Computed values

At the r²SCAN level, V_O with 2 added H near the a-HfO2/a-InGaZn4O7 interface (1.8 Å into the amorphous HfO2 from interface 1) (remark: one site in one model; the defect moves or rebonds away from this site; a lower structure may be missing; the passivant doesn't stay bonded at the defect; not checked against measurements) shows a passivation energy with respect to molecular H2 for EF at midgap of amorphous InGaZn4O7 (exothermic < 0) of -2.28 eV. According to PBE0-D3(BJ)/SMD//B3LYP-D4 with no outer waters, the aqueous conversion of [NbOF(OH)2(H2O)2] (distorted octahedral, singlet) to [NbOF(OH)2(H2O)] (trigonal bipyramidal, singlet) (balanced by liquid water) (remark: not checked against measurements) has a standard Gibbs energy change at 25 °C of 8.8 kJ mol⁻¹. According to ωB97X-D3(BJ), gaseous MoO(OH)Cl2I has a μ of 2.12 D. According to HSE06-D3//r2SCAN+rVV10, Si2H6 adsorbed on dehydrated a-SiO2 with strained, exposed Si sites and a free OH density of 1.4 nm⁻² (coverage 0.69 per nm², reacted: split into Si2H5 (on O) and H (on Si), 1 Si-H bond opened) (remark: the same calculation in r2SCAN+rVV10 missed its lab check; one small patch, and a learned potential made the glass; the surface is metastable, as it has a lower form; other products may be lower) has an adsorption energy of the reacted state relative to the gas-phase molecule (negative if exothermic) of -2.96 eV. At the PBE0-D3(BJ) on r2SCAN+rVV10 geometries level, the reaction Si-CH3 + NH3 → Si-NH2 + CH4 of one molecule with one Si-CH3 bond in porous OSG (SiCOH) with CH3/Si = 2/3 (Si27C18O45H54 cell) (at one 1.84 Å bond picked as typical, with the attacked Si bonded to 3 O and 1 C, and the leaving C to 3 H and 1 Si at angles of 111°, 111° and 112° to the bond) (remark: barely checked against measurements; the glass is a bond-switching model; probably about 0.2 eV too low, to judge by coupled cluster on molecules) shows an energy of the activated complex relative to the free gas and the bare glass of 2.31 eV and a reaction barrier measured from the molecule's most stable state beside the bond of 2.58 eV. According to r²SCAN, an O atom (bonded to 2 In and 1 Ga; 2.53 Å from the defect) at an O vacancy holding one H (charge -1; as H on metal; the missing O was bonded to 1 In and 2 Ga; nearest metals Ga at 1.8 Å, In at 2.1 Å, Ga at 2.7 Å, In at 3.2 Å and Zn at 3.3 Å) in amorphous multicomponent oxide with In, Ga and Zn cations in a mole ratio of 2:1:1 (remark: such values missed their lab check; a learned potential made the glass; it may ionize in a larger cell; metals trap two of the electrons, and in HSE06 such forms are almost never as stable as charge +1; includes a lasting rearrangement of the glass) has a ¹⁷O C_Q of 5.13 MHz and an asymmetry parameter η of the electric field gradient tensor of 0.72. At the rev-vdW-DF2 level, CH3I(ads) → CH3(ads) + I(ads) on TiN(100) with mixed N/Ti termination (remark: this method missed its lab check) shows an Ea from the adsorbed reactant of 0.29 eV and a TS energy vs. gas-phase reactant of -0.24 eV. At the B2GP-PLYP-D3(BJ)//ωB97X-D3(BJ) level, the gas-phase dissociative electron attachment e⁻ + AcOnBu → nBu⁻ + OAc (parent molecule: butyl acetate) (remark: not checked against measurements) shows a thermochemical threshold Eth(0 K) of 3.82 eV.